Computed values

## Ti2AlC [P63/mmc], Sb diffusion by exchange with a vacancy, occupying the Al lattice site, associated with a missing Al atom
DFT-r2SCAN results
Bader charge of Sb (in the lowest state): -1.43 e
magnetic moment of Sb (in the lowest state): 0 μB
relaxation volume (in the lowest state): 2.6 Å³
shortest Sb-Ti distance (in the lowest state): 2.84 Å
shortest Sb-Al distance (in the lowest state): 3.15 Å

## an O vacancy near the interface of amorphous Al2O3 on ZnO(11-20), 1.7 Å into the amorphous Al2O3 from interface 1, at a site bonded to 3 Al, Fermi level at the VBM of ZnO, against O2 molecules
DFT-HSE06 results
remark: one site in one model; a nearby site is lower; a lower state of another sort isn't counted; a lower structure may be missing; not checked against measurements
formation energy (charge +2): -0.32 eV

## N vacancy near the interface of Si3N4 on the polar faces of Al0.25Ga0.75N, 1.5 Å into the amorphous Si3N4 from interface 1, the metal face, (0001), of Al0.25Ga0.75N against Si3N4, total charge +1, reaction: the N vacancy + H2 → 2 H on its cations
r²SCAN + transition-state theory with a kT/h prefactor results
remark: one path at one site in one model; the bonds that change differ from those named; not checked against measurements
log10 of the zero-point-corrected forward rate per second (at 125 °C): 7.0
log10 of the zero-point-corrected forward rate per second (at 400 °C): 9.6
log10 of the zero-point-corrected reverse rate per second (at 125 °C): 1.3
log10 of the zero-point-corrected reverse rate per second (at 400 °C): 6.3

## amorphous InGaZnO_x (In/Ga/Zn molar ratio 2/3/1), Ga atom (bonded to 4 O; 3.58 Å from the defect) at interstitial H (charge -1; as a hydroxyl; nearest metals Ga at 2.4 Å, Ga at 2.8 Å, Zn at 2.8 Å, In at 2.9 Å and In at 3.1 Å)
DFT-r2SCAN results
remark: such values missed their lab check; a learned potential made the glass; it may ionize in a larger cell; metals trap two of the electrons, and in HSE06 such forms are almost never as stable as charge +1; includes a lasting rearrangement of the glass
quadrupole coupling C_Q of ⁷¹Ga: -12.8 MHz
field-gradient asymmetry η: 0.70

## gas-phase protolysis Si(CH3)3(N(CH3)2) + CH3CH2OH → Si(CH3)2(N(CH3)2)(OCH2CH3) + CH4
CCSD(T)//ωB97X-D3(BJ) results
reaction enthalpy at 298 K: -122.0 kJ/mol

## YAG garnet, interstitial Pd atom (Pd(i)), Δμi = 0 for all elements, relative to the elemental phases
DFT-HSE06 results
remark: a lower state may be missing; a hybrid suits this metal reservoir poorly; not checked against measurements
formation energy with Fermi level in mid gap: 5.63 eV
most stable charge with Fermi level in mid gap: 1 e
formation energy with Fermi level at valence band top (charge +4): -1.34 eV
formation energy with Fermi level at valence band top (charge +3): -0.85 eV
formation energy with Fermi level at valence band top (charge +2): -0.11 eV
formation energy with Fermi level at valence band top (charge +1): 2.49 eV

## reaction AlH(EtCp)* → Al(EtCp)* + H* on Al-terminated NiAl(100)
r²SCAN+rVV10//rev-vdW-DF2 results
remark: this method puts whole depositions too far uphill; an adsorbate's ring lies on the surface, and has nearly left its metal
reaction energy (each species adsorbed separately): 0.11 eV

## bare CoSi2(111) slab whose topmost trilayer is Si–Co–Si, surface Si atom (bonded to 3 Co and Si, and to Ni of the adsorbate; 0.1 Å above the adsorbate-free surface's top heavy atom) beside intact adsorbed NiCp2, adsorbed at a surface density of 0.91 × 10¹⁴ per cm²
r²SCAN ΔSCF on r²SCAN+rVV10 geometries results
remark: its lab check passed, but had no case like this; partly dissociated, with a bond stretched by over 18%
core-level Si 2p3/2 binding energy (from the Fermi level, calibrated to one measured line): 98.86 eV
core-level Si 2p3/2 binding-energy shift (relative to the substrate's own line): -0.53 eV
initial-state part of the Si 2p3/2 shift (relative to the substrate's own line): -0.38 eV
final-state (screening) part of the Si 2p3/2 shift (relative to the substrate's own line): -0.15 eV

## wurtzite GaN [P63mc], S on N's site next to a vacancy of Ga, in its lowest form at each charge
DFT-r2SCAN results
remark: not checked against measurements
relaxation volume (charge 0): 9.0 Å³
slope of the formation energy with tensile biaxial strain in the (001) plane (charge 0): -160 meV/%
slope of the formation energy with tensile strain under uniaxial stress along [100] (charge 0, minimum over orientations): -71 meV/%
slope of the formation energy with tensile strain under uniaxial stress along [100] (charge 0, maximum over orientations): -31 meV/%

## amorphous gallium zinc oxide with an atomic Ga:Zn ratio of 5:1, O atom (of a hydroxyl; neighbours Ga at 1.83 Å (which has 4 O), Ga at 2.06 Å (5 O); H at 0.973 Å; 0.97 Å from the defect) at interstitial H (charge +1; as a hydroxyl; nearest metals Ga at 2.4 Å, Zn at 2.6 Å, Ga at 2.6 Å, Zn at 3.1 Å and Ga at 3.1 Å)
LAK on r²SCAN geometries results
remark: such values missed their lab check; a learned potential made the glass; includes a lasting rearrangement of the glass; the sign means little, as η is near 1
quadrupole coupling C_Q of ¹⁷O: -6.69 MHz
field-gradient asymmetry η: 0.94

## bare SnO2(110) in the rutile structure, ordered monolayer of the phosphonic acid C2H7O3P (R-PO(OH)2 → RPO3H* + H*, R = ethyl, H* on a surface anion), Γ = 3.11 molecules nm⁻², 2/cell
optB88-vdW on rev-vdW-DF2 geometries results
remark: this kind of calculation missed its lab check; sensitive to the slab's thickness; such changes were mostly too negative; a proton has passed between the heads, so the equation gives their average form
change in work function on coating (the step in the vacuum level, with no band bending): -1.56 eV

## NH3 adsorbed on (321)-oriented molybdenum after prior adsorption of 2.4 C₅H₅ groups per nm², slab area 1.67 × 10⁻¹⁴ cm² per cell
rev-vdW-DF2 results
remark: this method missed its lab check on clean surfaces; the layer has a lower arrangement that the search missed
adsorption energy (negative if bound): -0.68 eV

## hydroxylated α-Al2O3(0001) (15.3 bridging OH/nm²), O atom (in CH3AlClO3; bonded to C and O; accepting an H bond from O) of the adsorbed product of the step O-AlMeCl* + O3 → O-AlCl(OOOMe)* (earlier: AlMe2Cl monomer binds at O-H and loses Me as CH4), adsorbed at a surface density of 0.73 × 10¹⁴ per cm²
r²SCAN on r²SCAN+rVV10 geometries results
remark: the product may have lower forms; less sure, as electrons probably drifted into a level that the hole pulls down
Bader charge of O (with the core hole, counting its charge): -0.37 e
adsorbate's gain of Bader electrons with the core hole (which overstates the charge transfer): 0.16

## β-Si3N4(0001) with 6.0 NH2 and 6.0 NH per nm², surface N atom (bonded to 2 H and 2 Si; donating 2 H bonds to N; 1.4 Å below the adsorbate-free surface's top heavy atom) beside the adsorbed product of the step N-H* + TaCl5 → N-TaCl4* + HCl, coverage 0.67 per nm²
r²SCAN on r²SCAN+rVV10 geometries results
remark: the product may have lower forms
Bader charge of N (ground state): -1.82 e
Bader charge of N (with the core hole, counting its charge): -1.59 e

## reaction Ti(N(CH3)2)2Cl2* + SiCl3* → Ti(N(CH3)2)2Cl* + SiCl4* on Si/Ti-terminated Ti5Si3(0001)
rev-vdW-DF2 results
remark: this method missed its lab check; the program warned about an electronic state; the barrier may be far too high, as the path may not begin at the reactant's lowest pose; further bonds break past the saddle
activation barrier from the separately adsorbed reactants: 1.74 eV

## diamond (carbon), Ni at a substitutional site (NiC), charge -2, spin 1, about C3v symmetry, nucleus: C with 4 C at 1.48 to 1.55 Å, 2.63 Å from the atom with the most spin, mean of 3 alike
PBEsol on HSE06 geometries results
isotropic ¹³C hyperfine coupling a: -4.64 MHz
axial ¹³C hyperfine coupling b (A∥ = a + 2b): 0.64 MHz
net spin on the atom (in its Voronoi cell): 0.000 electrons

## amorphous InGaZnO_x (In/Ga/Zn molar ratio 4/1/1), In atom (bonded to 6 O; 2.58 Å from the defect) at interstitial H (charge -1; as a hydroxyl; nearest metals Zn at 2.3 Å, In at 2.6 Å, In at 2.6 Å, Zn at 2.9 Å and In at 3.0 Å)
LAK on r²SCAN geometries results
remark: such values missed their lab check, which had only other elements; a learned potential made the glass; it may ionize in a larger cell; metals trap two of the electrons, and in HSE06 such forms are almost never as stable as charge +1
quadrupole coupling C_Q of ¹¹⁵In: -154 MHz

## gaseous InI2, name: indium diiodide
binary-encounter-Bethe (BEB) theory on G0W0 levels//ωB97X-D3(BJ) results
remark: this method missed its lab check
peak total electron-impact ionization cross section: 15.7 Å²

## interface model of monoclinic HfO2(001) on a-SiO2, O atom (bonded to 2 Si at 1.61 Å with an angle of 158°; 2.6 Å from the defect's centre; 2.7 Å into the amorphous SiO2 from the interface) at interstitial H (charge -1; 3.1 Å into the amorphous SiO2 from the interface) in a stack
r²SCAN ΔSCF on HSE06 geometries results
remark: atoms' shifts narrowly missed their lab check; one small model of the interface; includes this model's interface dipole
core-level O 1s binding-energy shift (relative to the mean line inside the monoclinic HfO2 without the defect): 1.46 eV

## single N adatom on the bare W termination of WC(0001)
RPBE results
remark: not checked against measurements
adsorption energy from the free atom (negative if bound): -6.684 eV

## GeO2 in non-crystalline form, reaction Ge-O + HCl → Ge-Cl + H-O of one molecule with one Ge-O bond, for one representative 1.74 Å Ge–O bond, attacked Ge coordinated by 4 O, leaving O by 2 Ge, Ge–O–Ge angle 126°
r²SCAN on r²SCAN+rVV10 geometries results
remark: barely checked against measurements; a learned potential made the glass; probably about 0.2 eV too low, to judge by coupled cluster on molecules; the highest of 2 saddles; the attacked bond doesn't fully break
transition-state energy (relative to the free gas and the empty glass): 0.95 eV
activation barrier (from the molecule's lowest state beside the bond): 0.87 eV

## wurtzite-structure GaN with 33.3% of its cation sites occupied by Lu, (0001) film with εxx = εyy = 0% in the film plane, one Ga32Lu16N48 SQS supercell, all dipoles reversed together via the layered hexagonal structure
DFT-PBEsol results
remark: not checked against measurements
switching barrier: 323.5 meV per formula unit
energy of the reversed state relative to the start, with the dopants left in place: 1.4 meV per formula unit
spontaneous polarization (half the charge switched along c): 111.7 μC/cm²

## am-Ga2O3, Ga atom (bonded to 4 O; 3.80 Å from the defect) (the lower in coupling of 2 such) at interstitial H (charge +1; as a hydroxyl; nearest metals Ga at 2.4 Å, Ga at 2.4 Å, Ga at 2.5 Å, Ga at 2.5 Å and Ga at 2.6 Å)
HSE06 on r²SCAN geometries results
remark: such values missed their lab check; a learned potential made the glass
quadrupole coupling C_Q of ⁷¹Ga: 14.4 MHz

## reaction Ni(tmeda)Cl2* → NiCl2* + tmeda* on Ni/Si-terminated NiSi(111) precovered with 2.6 N(CH3)2 per nm², 1.54 nm² cell, tmeda: tetramethylethylenediamine
harmonic transition-state theory on rev-vdW-DF2 results
remark: this method missed its lab check on clean surfaces' barriers; an adsorbed state may be short-lived; the path may rise further; only an estimate, as no saddle converged; may be too fast, as any rise to the separated fragments isn't counted
log10 of the forward rate constant in s⁻¹ (200 °C): 11.1
log10 of the forward rate constant in s⁻¹ (300 °C): 11.2
log10 of the forward rate constant in s⁻¹ (400 °C): 11.4